Relaxed structures from a DFT study of an O vacancy near the interface of Al2O3 on Ga-terminated GaAs(001)

They can include metastable forms and reference structures, such as a clean host or a free molecule. Learned potentials proposed many of the starting structures, and made any amorphous part.

A periodic cell (Al112As96Ga112H4O189, charge +1, net moment 1 μB), relaxed in HSE06:
513
Lattice="11.3358 11.3358 0 -11.3358 11.3358 0 -0.0466 0.1965 31.2178" pbc="T T T"
Ga -2.671 8.701 0.15
Ga 8.672 8.7 0.137
O 1.759 4.114 0.232
Ga -8.753 8.812 0.214
Ga 2.576 8.84 0.221
Ga -3.158 14.086 0.248
Ga -11.196 11.251 0.325
Ga 0.123 11.271 0.287
Ga 8.192 14.099 0.27
Ga -5.519 16.859 0.329
Ga 5.728 16.773 0.374
Ga -6.07 11.821 0.482
Ga 5.282 11.824 0.462
Ga 2.948 14.347 0.859
Ga 2.874 2.925 0.969
As -1.504 4.305 1.39
As -4.296 7.255 1.44
As -1.519 15.644 1.388
As 1.264 7.169 1.461
As 7.073 7.29 1.484
As 1.266 18.487 1.472
As 9.9 10.044 1.734
As -7.239 10.064 1.689
As -1.437 10.067 1.726
As 4.1 10.09 1.683
As 1.359 12.797 1.788
As -9.985 12.684 1.905
As -4.369 12.814 1.864
As 6.974 12.805 1.868
As 4.383 4.456 1.954
As 4.385 15.756 2.079
Ga -2.881 5.751 2.902
Ga -2.873 17.101 2.927
Ga -0.105 2.974 2.995
Ga 2.698 5.862 3.026
Ga -0.032 8.549 3.046
Ga -5.724 8.611 2.98
Ga 5.606 8.637 2.997
Ga -0.109 14.324 3
Ga 2.687 17.197 3.074
Ga -0.031 19.867 3.06
Ga -2.884 11.389 3.182
Ga 2.773 11.436 3.223
Ga 8.457 11.38 3.187
Ga -8.545 11.358 3.293
Ga -5.63 14.313 3.332
Ga 5.738 14.267 3.391
As 1.338 4.364 4.443
As -1.486 7.137 4.428
As 4.165 7.249 4.449
As -1.484 1.565 4.501
As -7.164 7.248 4.466
As -4.334 9.963 4.514
As 1.335 9.981 4.532
As 7.003 9.97 4.53
As -1.484 12.907 4.492
As 1.323 15.697 4.47
As -1.48 18.469 4.454
As -4.174 4.442 4.581
As 4.199 12.842 4.629
As -7.126 12.853 4.611
As -4.196 15.783 4.566
As 1.331 21.266 4.581
Ga -0.072 0.105 5.913
Ga 2.741 2.959 5.937
Ga -5.737 5.809 5.896
Ga -0.065 5.762 5.899
Ga 5.591 5.821 5.891
Ga -2.887 8.545 5.903
Ga 8.446 8.546 5.916
Ga 2.786 8.618 5.949
Ga -0.07 11.448 5.905
Ga -0.07 17.095 5.927
Ga -2.841 2.956 5.987
Ga -8.544 8.59 5.987
Ga -5.703 11.417 5.979
Ga 5.626 11.409 5.995
Ga -2.853 14.3 5.972
Ga 2.741 14.294 5.952
As 4.195 4.38 7.317
As 1.355 7.184 7.332
As -1.48 10.008 7.308
As 9.855 10.005 7.32
As 4.196 15.713 7.326
As 1.345 1.509 7.352
As -1.438 4.361 7.384
As -4.322 7.181 7.358
As 7.009 7.179 7.362
As -7.136 10.017 7.386
As 4.191 10.01 7.39
As 1.34 12.844 7.356
As -4.286 12.868 7.358
As 7.045 12.867 7.365
As -1.453 15.692 7.389
As 1.355 18.503 7.361
Ga -0.059 2.919 8.793
Ga -2.903 5.754 8.778
Ga 2.786 5.784 8.755
Ga -5.718 8.604 8.797
Ga -0.056 8.613 8.762
Ga 5.611 8.6 8.801
Ga -8.565 11.433 8.788
Ga -2.869 11.427 8.752
Ga 2.767 11.432 8.791
Ga 8.462 11.425 8.758
Ga -5.736 14.285 8.759
Ga -0.066 14.252 8.794
Ga 5.599 14.283 8.767
Ga -2.909 17.089 8.784
Ga 2.789 17.108 8.773
Ga -0.058 19.947 8.772
As 1.376 4.35 10.151
As -7.154 7.201 10.207
As -1.491 7.197 10.171
As 4.178 7.197 10.21
As -4.282 10.032 10.174
As 1.359 10.011 10.224
As 7.048 10.029 10.178
As -1.477 12.822 10.211
As 9.86 12.823 10.208
As -7.136 12.853 10.18
As 4.196 12.851 10.186
As -4.32 15.674 10.216
As 1.371 15.677 10.157
As 7.017 15.678 10.213
As -1.494 18.528 10.177
As 1.362 21.347 10.223
Ga -0.041 5.775 11.545
Ga -0.042 17.107 11.549
Ga 2.754 2.922 11.574
Ga -5.727 5.798 11.619
Ga 5.609 5.793 11.62
Ga -2.896 8.612 11.611
Ga 8.437 8.609 11.614
Ga -5.695 11.436 11.592
Ga 5.637 11.434 11.596
Ga -2.928 14.207 11.633
Ga 8.405 14.207 11.627
Ga 2.751 14.258 11.581
Ga 2.773 8.598 11.68
Ga -0.047 11.437 11.656
Ga 11.289 11.434 11.654
Ga 2.774 19.933 11.679
As -1.44 4.319 12.922
As -1.436 15.654 12.932
As 4.15 4.349 12.958
As -4.349 7.262 13.044
As 6.989 7.254 13.049
As -7.081 10.045 13.035
As 4.253 10.043 13.042
As 4.143 15.695 12.959
As 1.377 1.537 13.056
As 1.326 7.133 13.052
As -1.455 9.981 13.055
As -4.339 12.802 13.109
As 6.991 12.805 13.107
As 1.377 12.874 13.062
As 1.327 18.466 13.051
As -1.455 21.313 13.054
Ga -2.85 5.764 14.246
Ga -2.843 17.098 14.259
Ga -0.065 2.984 14.442
Ga 2.771 5.7 14.446
Ga -8.455 11.493 14.443
Ga 2.883 11.501 14.448
Ga -5.849 14.286 14.412
Ga 5.48 14.295 14.408
Ga -0.03 8.591 14.505
Ga -2.895 11.321 14.501
Ga 8.437 11.319 14.491
Ga -0.057 14.324 14.456
Ga 2.775 17.05 14.462
Ga -0.031 19.919 14.503
Ga -5.785 8.627 14.585
Ga 5.552 8.618 14.587
As -4.356 4.456 15.585
As -4.343 15.777 15.593
As -1.504 7.051 15.832
As -9.759 9.954 15.789
As 1.576 9.969 15.798
As -1.46 12.829 15.815
As 9.865 12.827 15.807
As -1.487 18.375 15.85
As 4.006 7.199 15.88
As 4.003 18.561 15.889
As 1.354 4.313 15.959
As -7.223 12.982 15.998
As 4.104 12.999 16.001
As 1.362 15.654 15.984
As 7.095 9.949 16.079
As -4.247 9.956 16.084
Ga -3.117 14.223 16.913
Ga 8.203 14.228 16.892
Ga -5.728 5.843 17.047
Ga 5.617 5.826 17.044
Ga -11.122 11.515 16.984
Ga 0.225 11.535 17.009
Ga -5.521 11.731 17.23
Ga 5.813 11.731 17.196
Ga 0.152 5.976 17.328
Ga -3.141 8.025 17.353
Ga 0.166 17.305 17.371
Ga -3.125 19.356 17.36
Ga 2.372 2.711 17.603
Ga 2.375 14.069 17.646
Ga 2.639 8.558 17.657
Ga 2.639 19.916 17.699
O 0.896 7.682 17.912
O -4.339 13.105 17.908
O 6.975 13.116 17.895
O 0.911 19.004 17.949
O -4.682 7.171 17.973
O 6.66 7.166 17.959
H -6.321 16.101 18.049
H 5.002 16.141 18.059
O -10.051 12.561 18.19
O 1.281 12.584 18.232
O -0.162 21.728 18.448
O -2.643 3.68 18.465
O -0.181 10.418 18.461
O -2.623 15.004 18.487
O 4.293 8.378 18.634
O -7.041 8.36 18.675
O -6.536 11.208 18.698
O 4.8 11.198 18.664
Al -0.236 8.706 18.82
O -0.093 5.072 18.925
O -1.915 8.003 18.867
O -1.906 19.339 18.886
Al -0.225 20.026 18.852
O 2.816 3.87 19.002
O -0.084 16.415 18.979
O 2.818 15.224 19.053
O -9.01 9.976 19.221
O 2.304 10.006 19.254
Al 5.81 7.607 19.544
Al -3.784 13.757 19.519
Al 7.542 13.782 19.496
Al -5.54 7.602 19.563
Al -10.213 11.281 19.554
Al 1.104 11.304 19.595
Al -1.32 3.873 19.685
Al -1.314 15.205 19.72
Al -7.309 9.737 19.799
Al 4.003 9.732 19.765
Al 1.371 4.739 20.119
Al -6.123 12.11 20.111
Al 5.239 12.103 20.059
O -4.955 15.099 20.088
O 6.37 15.106 20.097
Al -6.96 15.364 20.075
O 4.923 6.041 20.229
Al 4.343 15.378 20.155
Al 1.372 16.082 20.194
O -2.216 2.313 20.328
O 1.873 6.583 20.281
O -4.416 12.076 20.335
O 6.937 12.067 20.309
O 4.88 17.372 20.295
O 0.327 3.161 20.352
O -4.016 6.893 20.414
O 6.082 9.281 20.444
O -2.205 13.635 20.355
O 0.33 14.515 20.415
O 1.842 17.923 20.364
O -3.999 18.234 20.406
O -5.283 9.292 20.454
Al -2.47 7.667 20.577
O -0.03 8.583 20.595
Al -2.461 19.012 20.597
O -0.03 19.92 20.638
O 4.361 13.527 20.681
O -6.989 13.551 20.687
Al -4.123 5.184 20.821
O -0.424 11.269 20.822
O 10.891 11.274 20.783
Al -4.122 16.525 20.807
O -2.306 4.915 20.863
O -2.305 16.255 20.881
Al 3.458 6.673 21.031
O -9.484 12.21 21.003
O 3.841 8.42 21.14
O -2.617 9.348 21.108
O 8.731 9.352 21.135
O 4.311 10.982 21.147
O 1.848 12.269 21.075
Al 3.432 18.05 21.089
O -7.523 8.45 21.183
Al -4.016 10.485 21.209
Al 7.333 10.488 21.199
O -7.056 11.008 21.19
O 3.073 4.643 21.265
Al 0.57 7.061 21.407
Al -1.586 12.456 21.395
Al 9.734 12.458 21.352
O 3.014 15.951 21.355
Al 0.538 18.397 21.49
Al -0.956 9.777 21.589
Al -0.946 21.141 21.61
Al 0.892 2.197 21.664
O 0.301 5.284 21.651
Al 3.439 12.426 21.761
Al -7.95 12.506 21.814
Al 0.899 13.596 21.757
O 0.279 16.616 21.764
O -1.461 7.123 22.049
O -1.466 18.465 22.091
Al 5.039 9.231 22.212
O -2.766 11.549 22.236
O 8.567 11.569 22.226
Al -6.336 9.264 22.264
Al -1.348 5.258 22.386
Al -1.403 16.597 22.436
O -4.609 5.178 22.536
O -4.586 16.532 22.529
O -0.568 1.829 22.625
O -0.58 13.179 22.675
O 2.153 2.734 22.815
O 6.466 10.313 22.837
O 3.538 6.54 22.904
O -4.871 10.313 22.854
Al 2.966 4.467 23.017
O 1.047 7.663 23.017
O -5.317 7.865 23.039
O 6.045 7.858 23.031
O 2.032 14.2 23.009
O 3.492 17.912 22.963
Al 2.864 15.927 23.147
O 1.014 18.991 23.115
O 6.668 13.433 23.241
O -2.307 3.845 23.301
Al -5.974 6.18 23.323
Al 5.379 6.175 23.303
O -0.621 9.618 23.327
O -4.669 13.425 23.268
O -2.346 15.182 23.318
O -0.607 21.038 23.35
O 3.947 12.175 23.429
O -7.359 12.171 23.454
Al -4.132 15.116 23.508
Al 7.249 15.113 23.498
O -7.627 9.388 23.637
O 3.735 9.371 23.572
O -6.717 15.692 23.589
O 4.546 15.736 23.626
Al 7.657 11.7 23.745
Al -0.703 7.609 23.816
Al 2.638 7.897 23.797
Al -3.679 11.683 23.756
Al -0.729 18.96 23.869
Al 2.613 19.253 23.907
Al -1.489 2.454 23.997
O -0.713 5.815 24.026
Al -1.512 13.828 24.048
Al -4.215 8.87 24.079
Al 7.124 8.887 24.066
O -0.817 17.157 24.125
O 1.477 11.89 24.231
Al 5.324 12.921 24.231
O -9.841 12.021 24.28
Al -6.013 12.936 24.273
Al 3.091 10.831 24.428
Al 0.373 10.543 24.468
Al -8.262 10.89 24.458
Al 0.375 22.018 24.473
Al 1.537 2.564 24.609
O 2.035 4.422 24.559
O -3.103 10.193 24.583
O 8.226 10.215 24.574
Al 1.474 13.648 24.622
O -2.566 7.81 24.685
O 1.893 16.103 24.698
O -2.569 19.192 24.667
O 8.748 12.744 24.833
O -2.579 12.727 24.85
O -0.179 3.079 24.958
O 1.784 9.606 24.994
O -0.126 14.387 24.964
O 1.744 21.027 25.024
O -6.008 6.273 25.074
O 5.272 6.265 25.056
O 6.836 15.526 25.142
Al 0.156 16.153 25.131
O -4.927 11.826 25.213
O 6.41 11.826 25.19
O -4.564 15.517 25.159
Al -0.466 4.797 25.397
Al -6.373 15.775 25.37
Al 5.037 15.762 25.352
O 2.324 7.145 25.475
Al -1.871 9.372 25.501
O -6.698 13.971 25.494
O 4.691 13.951 25.465
Al -1.853 20.775 25.487
O -0.319 8.155 25.57
O 6.115 8.941 25.612
O -5.224 8.958 25.621
O 2.328 18.578 25.649
O -0.347 19.549 25.601
O -0.716 10.751 25.818
O 10.608 10.819 25.831
O -7.358 11.386 25.938
O 3.985 11.367 25.899
Al 2.24 5.433 26.022
Al 1.333 8.415 26.238
O -1.936 5.122 26.338
Al -5.446 7.331 26.318
Al 5.847 7.31 26.302
O 2.033 13.575 26.331
Al 1.292 19.866 26.291
O 2.009 2.291 26.379
Al -5.699 10.517 26.374
Al 5.654 10.514 26.356
Al -3.558 12.455 26.406
Al 7.78 12.492 26.405
Al -2.354 7.094 26.498
Al 2.307 16.928 26.471
Al -2.408 18.53 26.453
O 3.756 4.852 26.644
Al 3.73 13.043 26.559
Al -7.652 13.053 26.597
O 3.847 16.103 26.597
Al -3.723 4.574 26.713
O 0.625 5.212 26.736
Al -3.82 15.857 26.735
O -3.974 17.796 26.737
O -3.974 6.505 26.812
O 0.528 16.552 26.807
O -3.453 14.087 27.027
O 7.915 14.113 27.037
O -2.45 8.906 27.102
O -2.483 20.271 27.083
Al -0.802 11.07 27.547
O -6.663 7.245 27.585
O 4.635 7.235 27.572
Al 10.534 11.104 27.566
O -4.653 11.474 27.607
O 6.683 11.486 27.587
O 2.089 9.008 27.742
Al 0.852 13.624 27.741
Al 0.852 2.312 27.782
O 4.824 9.844 27.829
O -2.259 12.017 27.784
O 9.063 12.021 27.807
O -5.312 15.866 27.818
O 6.062 15.876 27.763
O 2.089 20.406 27.787
O -6.518 9.841 27.854
O -1.437 18.205 27.907
O -0.677 3.165 28.004
O -1.378 6.911 27.992
O 0.69 11.893 28.011
O -0.672 14.475 27.993
Al -0.946 5.166 28.097
O -10.649 11.903 28.051
Al -0.912 16.484 28.071
O -6.993 13.008 28.206
O 4.368 13.016 28.175
Al 4.489 16.873 28.158
Al 4.494 5.546 28.255
Al -2.341 2.664 28.43
Al -7.594 8.531 28.382
Al 3.75 8.537 28.374
Al -2.333 13.961 28.388
O 2.662 17.015 28.412
O -0.318 9.694 28.508
O -0.33 21.018 28.472
O -2.732 15.868 28.609
O -2.757 4.513 28.74
Al -1.691 19.88 28.735
Al -1.668 8.541 28.762
Al -6.514 11.317 28.773
Al 4.83 11.317 28.753
Al -9.911 10.378 28.931
Al 1.43 10.352 28.906
O 1.918 14.259 29.001
O 1.869 2.855 29.111
O 3.003 5.426 29.081
Al -3.65 11.45 29.21
Al 7.697 11.459 29.197
Al -4.463 4.794 29.294
O -8.312 11.305 29.313
O 3.015 11.326 29.254
Al -4.382 16.228 29.278
Al -8.195 13.069 29.53
Al 3.148 13.086 29.483
Al 1.731 16.05 29.538
O 0.086 5.34 29.58
O 0.057 16.661 29.59
O 5.675 6.04 29.731
O -2.912 9.846 29.705
O 8.427 9.841 29.692
Al 1.711 4.595 29.778
O 5.391 17.098 29.76
O -3.051 13.196 29.856
O 8.279 13.197 29.88
O 3.516 8.518 30.048
O -7.821 8.418 30.06
O -5.327 11.457 30.076
O 6.015 11.454 30.056
H -0.563 0.948 30.403
H -0.589 12.288 30.358
O -1.564 19.046 30.418
O -1.551 7.729 30.461
O 1.186 10.169 30.689
O 1.171 21.466 30.698
O -4.362 15.615 30.908
O -7.383 13.33 31.043
O 3.979 13.338 30.99
O 6.937 15.602 30.954
Ga -0.474 6.266 31.133
O 2.252 15.916 31.127
Ga -0.488 17.614 31.143
